Calculated properties

1. single Cs atom on freestanding InSe monolayer with one Se vacancy in the top Se layer: HSE06+rVV10 on r²SCAN+rVV10 geometries (remark: the same calculation in r2SCAN+rVV10 missed its lab check; may not be converged) penetration transition-state energy vs. free atom 0.84 eV, energy at the top of the pass-through path measured from the adatom state on the pristine monolayer 2.65 eV
2. single Zr atom on suspended single-layer 1T-HfSe2 with one V_Se in the top face: RPBE on r²SCAN+rVV10 geometries (remark: the same calculation in r2SCAN+rVV10 missed its lab check; may not be converged) penetration transition-state energy vs. free atom -2.78 eV, energy at the top of the pass-through path measured from the adatom state on the pristine monolayer 1.61 eV
3. one Nb atom on free-standing monolayer 1H-WSe2 with a vacancy of one W and all its six Se neighbours: RPBE on r²SCAN+rVV10 geometries (remark: the same calculation in r2SCAN+rVV10 missed its lab check; the top is a crossing of two electronic states; includes a lasting relaxation of the sheet; the empty opening is metastable) penetration transition-state energy vs. free atom -7.36 eV, energy at the top of the pass-through path measured from the adatom state on the pristine monolayer -6.14 eV